Simulation summary

magnesium indium aluminum oxide (MgInAlO4) [R3m] (+2.4% uniaxial deformation along [0001]) was studied in DFT (PBEsol), where its mean transverse strain equals -0.681 %.
Within RPBE, potassium magnesium iron fluoride (K2MgFeF6) [C2/m] (remark: doubtful: it includes the strain energy of another functional's geometry) is found to have a formation energy of -2.71 eV per atom.
GeSi4C5 [I-4] was studied in DFT (PBEsol) (remark: doubtful), where its electron effective mass equals 0.30 electron masses.
TiWCo3Al3 intermetallic [R-3m] was studied in MACE-MPA-0 (machine-learned potential), where its shear modulus (Hill average) equals 67.98 GPa, its Young's modulus (Hill average) equals 178.6 GPa, its elastic constant C11 equals 277.9 GPa, its elastic constant C12 equals 104.2 GPa, its elastic constant C13 equals 90.86 GPa and its elastic constant C33 equals 312.3 GPa.
Bi4PO4I [C2/m] was studied in DFT (PBEsol), where its formation energy equals -0.89 eV per atom.
scandium indium aluminum nitride (ScInAl2N4) [P2/m] was studied in DFT (PBE), where its shortest distance from Al to its first shell of neighbours equals 2.082 Å and its longest distance from Al to its first shell of neighbours equals 2.129 Å.
Within DFT (PBE), cubic perovskite CaSnO3 [Pm-3m] is found to have a calculated smallest direct gap of 2.357 eV.
Within r2SCAN meta-GGA, Cu2CoSnS4 [Fmm2] is found to have a magnetic moment of 0.00 μB per atom.